Computed values

## UWB4 [Cmmm]
GGA-PBEsol results
lattice parameter a: 7.313 angstrom
lattice parameter b: 9.327 angstrom
c: 3.605 angstrom
crystal density: 12.56 g cm⁻³
average nearest-neighbor distance: 1.983 angstrom
minimum first-shell coordination distance d_min of U: 2.645 angstrom